Computed values

Formula & Space group & System & Functional & Calculated smallest direct gap [eV] & lab value \\
\hline
Pb$_{6}$S$_{5}$Te & #10 & (110) face, 11.0 Å slab & HSE06 & 1.345 & - \\
AsNbO4 & P-1 & sheet, 1 layer & HSE06+D3 & 4.558 & - \\
wurtzite aluminum phosphide & #186 & (11-20) face, 15.4 Å slab & PBEsol & 1.764 & bulk AlP (F-43m): smallest direct gap = 3.6 eV (298 K, at zone centre) \\
cobalt phosphosulfide & #14 & (010) face, 8.0 Å slab & HSE06 & 0.816 & - \\